Calculated properties

When As2 Bi1 In1 [R3m] is calculated with RPA@r2SCAN (remark: doubtful: it includes the strain energy of another functional's geometry), the ΔE<sub>f</sub> is 0.05 eV/atom.